DFT results

Within r2SCAN+rVV10, amorphous Zn47Si21Sn17W15 oxide (remark: a learned potential made the glass; this method failed its lab check; its conductivities tend to be low) is found to have a Allen-Feldman thermal conductivity at 300 K of 0.644 W/(m K) and a thermal diffusivity at 300 K of 0.271 mm²/s. Within r2SCAN+rVV10, La–Al–O glass (24.4 at.% La, 15.6 at.% Al and 60 at.% O) (remark: a learned potential made the glass; this method failed its lab check; its conductivities tend to be low) is found to have a Allen-Feldman thermal conductivity at 300 K of 0.750 W/(m K) and a thermal diffusivity at 300 K of 0.350 mm²/s. Within r2SCAN+rVV10, amorphous Si93Zr7 oxynitride with 76% N (remark: a learned potential made the glass; this method failed its lab check; its conductivities tend to be low) is found to have a Allen-Feldman thermal conductivity at 300 K of 1.18 W/(m K) and a thermal diffusivity at 300 K of 0.578 mm²/s. Within r2SCAN+rVV10, Sn–In–W–O glass (21.3 at.% Sn, 6.6 at.% In, 4.9 at.% W and 67.2 at.% O) (remark: a learned potential made the glass; this method failed its lab check; its conductivities tend to be low) is found to have a Allen-Feldman thermal conductivity at 300 K of 0.711 W/(m K) and a thermal diffusivity at 300 K of 0.303 mm²/s. amorphous Ge36As16Te31Se17 was studied in r2SCAN+rVV10 (remark: a learned potential made the glass; this method failed its lab check; its conductivities tend to be low), where its Allen-Feldman thermal conductivity at 300 K equals 0.154 W/(m K) and its thermal diffusivity at 300 K equals 0.116 mm²/s. amorphous Si65Na30B5 oxide was studied in r2SCAN+rVV10 (remark: a learned potential made the glass; this method failed its lab check; its conductivities tend to be low), where its Allen-Feldman thermal conductivity at 300 K equals 0.817 W/(m K) and its thermal diffusivity at 300 K equals 0.426 mm²/s. amorphous Si61Al15Mg13Zr11 oxynitride with 45% N was studied in r2SCAN+rVV10 (remark: a learned potential made the glass; this method failed its lab check; its conductivities tend to be low), where its Allen-Feldman thermal conductivity at 300 K equals 1.08 W/(m K) and its thermal diffusivity at 300 K equals 0.501 mm²/s. Within r2SCAN+rVV10, La–Y–Ba–O glass (29.7 at.% La, 7.3 at.% Y, 3.7 at.% Ba and 59.3 at.% O) (remark: a learned potential made the glass; this method failed its lab check; its conductivities tend to be low) is found to have a Allen-Feldman thermal conductivity at 300 K of 0.699 W/(m K) and a thermal diffusivity at 300 K of 0.343 mm²/s. Within r2SCAN+rVV10, Hf–Ba–Zr–O glass (20 at.% Hf, 13.2 at.% Ba, 4.5 at.% Zr and 62.3 at.% O) (remark: a learned potential made the glass; this method failed its lab check; its conductivities tend to be low) is found to have a Allen-Feldman thermal conductivity at 300 K of 0.590 W/(m K) and a thermal diffusivity at 300 K of 0.282 mm²/s. Zn23.7In21O55.3 glass was studied in r2SCAN+rVV10 (remark: a learned potential made the glass; this method failed its lab check; its conductivities tend to be low), where its Allen-Feldman thermal conductivity at 300 K equals 0.783 W/(m K) and its thermal diffusivity at 300 K equals 0.299 mm²/s. AsSbSeS glass (atomic ratio As:Sb:Se:S = 31:26:18:25) was studied in r2SCAN+rVV10 (remark: a learned potential made the glass; this method failed its lab check; its conductivities tend to be low), where its Allen-Feldman thermal conductivity at 300 K equals 0.158 W/(m K) and its thermal diffusivity at 300 K equals 0.112 mm²/s. In21.4Sn15.5O63.1 glass was studied in r2SCAN+rVV10 (remark: a learned potential made the glass; this method failed its lab check; its conductivities tend to be low), where its Allen-Feldman thermal conductivity at 300 K equals 0.793 W/(m K) and its thermal diffusivity at 300 K equals 0.321 mm²/s.